First-principles data

clean anatase-TiO2(101) slab, N atom (bonded to 2 C and Si, and to Ti of the surface) of intact adsorbed SiMe3(NMe2), adsorbate coverage of 0.86 per nm² / r2SCAN ΔSCF on r2SCAN+rVV10 geometries (remark: its lab check passed, but had no case like this) / binding energy Eb of the nitrogen 1s level with respect to the vacuum level of the surface without adsorbates (calibrated to one measured line): 404.28 eV
ZnSnO3 (amorphous), reaction Sn-O + H2 → Sn-H + H-O of one molecule with one Sn-O bond, one 2.11 Å bond, chosen for its low-lying saddle point, between the attacked Sn (bonded to 6 O) and the leaving O (bonded to 1 Zn and 2 Sn, at 116° and 133° to the bond) / PBE0-D3(BJ) on r2SCAN+rVV10 geometries (remark: a learned potential made the glass) / computed E_LUMO − E_HOMO at Γ for the starting cell without the molecule: 3.13 eV
H-terminated Ge(100)-(2×1) with one H per dimer atom, reaction Ge-H* + SiCl4 → Ge-Cl* + SiHCl3 (ligand's swap with surface hydrogen), A = 1.28 nm² per surface cell / RPBE//r2SCAN+rVV10 (remark: not checked against measurements) / adsorption energy before reaction (negative if bound): 0.39 eV / ΔE_rxn from the separated reactants to the separated products: 0.03 eV / E_rxn with the gaseous product still adsorbed, relative to the separated reactants: 0.27 eV / ΔE_des of the gaseous product: -0.24 eV
3C-SiC:Se (F-43m, [Se] = 1.5×10²¹ cm⁻³, 3.12% of C sites), periodically repeated neutral dopants, lattice constants fixed at the undoped r2SCAN values / DFT-r2SCAN (remark: not checked against measurements) / mean lattice strain Δa/a on cell relaxation: 0.674 % / solute lattice expansion coefficient (linear strain per solute number density): 4.46 Å3 / computed lattice-strain component of ΔEg upon doping: 0.013 eV
m-HfO2(010) between Pt(111) electrodes, O atom (bonded to 3 Hf at 1.98 to 2.17 Å; 3.7 Å from the defect's centre; 4.4 Å into the monoclinic HfO2(010) from the electrode's outer plane) at C on O's site (1.3 Å outside the electrode's outer plane) in a stack / r2SCAN ΔSCF (remark: atoms' shifts narrowly missed their lab check; one small model of the interface; atoms move off their sites) / O 1s BE shift vs. the same atom without the defect: 0.30 eV
first transition state in the aqueous cleavage of the Si-C bond of Si(OH)F2-CH2SiH3 (a cluster model of SiC or SiCO) by F⁻ with NH4⁺, 3 further explicit waters, etchant at 1 mol/L, its parts already together, associative path; at this point: Si-F forms / ωB97M-V/SMD//B3LYP-D4 / WBI(Si–C_leaving): 0.79 / intrinsic atomic orbital (IAO) charge on the Si center: 1.93 e / q_IAO(leaving C): -1.14 e / Wiberg index for the partially formed Si-F bond: 0.15
FE BaTiO3 (tetragonal, P4mm, (001) orientation) contacted on both sides by TiC(001) electrodes shorted together, 17 cation planes thick, TiO2-terminated, rock-salt TiC strained to fit the film, abrupt single-domain model / PBEsol in Quantum ESPRESSO on r2SCAN+rVV10 geometries (remark: the same calculation in HSE06 missed its lab check; the electrode is strained by up to 8.2%; carriers spilled into the film in r2SCAN+rVV10, so barriers and fields reflect a pinned band edge, not the interface) / electron Schottky barrier height with polarization pointing away from the interface: 0.57 eV / conduction-band offset from the electrode Fermi level (P toward the interface): -0.19 eV / hole Schottky barrier height with polarization pointing away from the interface: 1.24 eV / φBp at the interface where P points from the film into the electrode: 2.00 eV
cubic tantalum nitride (space group Fm-3m), isolated 0.78 nm thick (110) slab, number of atomic layers N = 5 / DFT-r2SCAN (remark: magnetic here, unlike the bulk, perhaps spuriously) / electronic density of states at the Fermi energy, N(EF): 0.382 states/(eV atom)
bare β-Mo2N(001), ordered monolayer of the carboxylic acid C9H18O2 (R-COOH → RCOO* + ½ H2, R = octyl), 5.54 molecules per nm², 1 per cell / rev-vdW-DF2 (remark: not checked against measurements; r2SCAN+rVV10's magnetism here may be an artefact; the uncoated surface has a lower, rebuilt form) / SAM formation energy per molecule vs the unfunctionalized surface and gas-phase precursor (negative if exothermic): -3.01 eV / reaction energy per unit area relative to the uncoated surface and gas-phase molecules (negative = favorable): -16.7 eV/nm²
zinc-blende GaSb (space group F-43m), H on Sb's site, charge -2, H relaxed off the site, like an interstitial beside a vacancy / r2SCAN + T-matrix (remark: not checked against measurements; the defect's scattering is probably a little low; a charged defect's resonance can depend on the cell's size; rough, as an atom is too loosely held to be harmonic) / lowest phonon scattering resonance frequency (sharp or broad) from phase-shift analysis: 1.0 THz
orthorhombic hafnium oxide (space group Pca21), F_{O}-Ti_{Hf} complex, q = 0, S = 1/2, 3-fold coordinated O site with a mean Hf–O distance of 2.10 Å, approximate C1 symmetry / PBEsol on HSE06 geometries (remark: the electron may be partly the host's own) / total net spin on fluorine atoms: 0.02 electrons / total net spin on hafnium atoms: 0.04 electrons / total net spin on oxygen atoms: 0.09 electrons / total net spin on titanium atoms: 0.85 electrons
Y- and Cl-doped o-ZrO2 (Pca2₁), Y on 3.12% of cation sites and Cl on 1.56% of anion sites, zero external stress, random alloy modelled by one Zr31YO63Cl SQS / r2SCAN+rVV10 / average volume per cation: 34.35 Å3 / d_polar, anion average, referenced to fluorite sites: 0.296 Å
cubic niobium (space group Im-3m), Mn_{i} diffusion / PBEsol on r2SCAN geometries (remark: not checked against measurements; a lower path may be missing) / transition-state solution energy of Mn, highest saddle, vs. elemental bulk Mn: 2.66 eV
amorphous In-Ga-Zn oxide (In:Ga:Zn = 10:1:1), O atom (bonded to 3 In and 1 Zn; 3.32 Å from the defect) at an O vacancy holding two H (charge +2; as one H on metal and a hydroxyl; the missing O was bonded to 2 Ga and 1 Zn; nearest metals Ga at 1.8 Å, Zn at 1.9 Å, Ga at 2.8 Å, Ga at 3.2 Å and In at 3.5 Å) / DFT-r2SCAN (remark: such values missed their lab check; a learned potential made the glass) / C_Q (e²qQ/h) of ¹⁷O: 2.59 MHz / EFG tensor asymmetry: 0.75
amorphous In-Ga-Zn-O (In:Ga:Zn = 2:1:1), O atom (bonded to 3 In; to 4 In without the defect; 1.91 Å from the defect) at interstitial H (charge -1; as a hydroxyl; nearest metals In at 2.4 Å, Ga at 2.5 Å, In at 2.8 Å, In at 2.8 Å and In at 3.2 Å) / DFT-r2SCAN (remark: not checked against measurements; a learned potential made the glass; it may ionize in a larger cell; metals trap two of the electrons, and in HSE06 such forms are almost never as stable as charge +1; includes a lasting rearrangement of the glass; without the cell's charged background, about 0.2 eV higher per unit of positive charge; with the core hole its sign may differ) / initial-state O 1s core-level binding energy shift relative to the O average in the defect-free film: -0.49 eV / initial-state O 1s core-level binding energy shift relative to the same atom in the defect-free structure: -0.34 eV
GaN (space group P63mc), interstitial N at the threading mixed (a+c) dislocation, Burgers vector 1/3⟨11-23⟩, line along [0001], glide plane (1-100), lowest core structure found, one defect per 10.4 Å of line / HSE06 on r2SCAN geometries (remark: not checked against measurements) / ground-state charge of the core-segregated defect with EF at the middle of the band gap: 3 e